DFT results

Compound & Symmetry & Functional & Hole mass in the heaviest direction [mₑ] & Holes' distance to the next band at their edge [eV] & Electrons' least distance to the next band, among the states near their edge [eV] & Holes' least distance to the next band, among the states near their edge [eV] \\
\hline
delafossite silver aluminum oxide & R$\bar{3}$m, #166 & DFT-r2SCAN & 1.47 & 1.59 & 4.85 & 1.35 \\